r2SCAN on HSE06 geometries predicts that a defect pair of chlorine substituting for carbon and gallium substituting for silicon (Cl_C–Ga_Si) in 4H-SiC (4H polytype, charge -1, spin 1/2, on the hexagonal site of C and the hexagonal site of Si, about C1 symmetry, nucleus: Si with 4 C at 1.88 to 1.89 Å and 1 Si at 2.64 Å, 2.64 Å from the atom with the most spin) (remark: the isotropic part lacks core polarization) has an isotropic ²⁹Si hyperfine parameter A_iso of -28.4 MHz and an anisotropic ²⁹Si hyperfine constant b (A∥ = a + 2b) of -1.05 MHz.
HSE06 gives a defect pair of boron substituting for silicon and hafnium substituting for silicon (B_Si–Hf_Si) in β-Si3N4 (#176) (charge 0, spin 1/2, about Cs symmetry, nucleus: Si with 4 N at 1.73 to 1.76 Å, 3.2 Å from the atom with the most spin, mean of 2 alike) (remark: the isotropic part lacks core polarization) an isotropic ²⁹Si hyperfine parameter A_iso of 4.89 MHz and an anisotropic ²⁹Si hyperfine constant b (A∥ = a + 2b) of -0.60 MHz.
r2SCAN on HSE06 geometries gives a defect pair of platinum at a substitutional site and selenium at a substitutional site (Pt_Si–Se_Si) in Si-I (charge 0, spin 1, about C3v symmetry, nucleus: Si with 3 Si at 2.34 to 2.36 Å and 1 Se at 2.42 Å, 3.92 Å from the atom with the most spin, mean of 3 alike) (remark: the ground state is unsure; sensitive to the k-mesh; rough, as it's sensitive to the k-mesh; the isotropic part lacks core polarization) an isotropic ²⁹Si hyperfine parameter A_iso of -5.39 MHz and an anisotropic ²⁹Si hyperfine constant b (A∥ = a + 2b) of -0.85 MHz.